Calculated properties

Formula; Case; Functional; Remark; Excess stress per surface in the direction of the 6.91 Å cell edge (positive values tensile) [N/m]; Half the slab's total excess 2D stress perpendicular to the 6.91 Å lattice vector (tensile positive) [N/m]; Magnitude of the excess stress σxy per face (x along the 6.91 Å cell edge) [N/m]
freestanding nanosheet of polar Pmn2_1-phase HfO₂ with (011) faces and 5 cation layers; indexed using lattice parameters 3.4, 5.1 and 3.8 Å, applied biaxial strain of +1.5%, nothing adsorbed; r2SCAN+rVV10; "not checked against measurements; includes the effect of the field from its faces' net charge"; -0.55; -1.64; 0.00